Task: estimate the HISS + transition-state theory with a kT/h prefactor result for a regular Si-O bond near the interface of nitrided SiO2 on Si(001) (0.9 Å into the amorphous SiO2 from interface 1, total charge 0, reaction: among the atoms of Si-O + H2, a step that breaks H-H and forms Si-H and O-H) (remark: one path at one site in one model; a more direct path may be much lower; not checked against measurements).
Answer: log10 of the zero-point-corrected forward rate per second (at 125 °C) -27.5, log10 of the zero-point-corrected forward rate per second (at 400 °C) -10.8, log10 of the zero-point-corrected reverse rate per second (at 125 °C) 5.6 and log10 of the zero-point-corrected reverse rate per second (at 400 °C) 8.8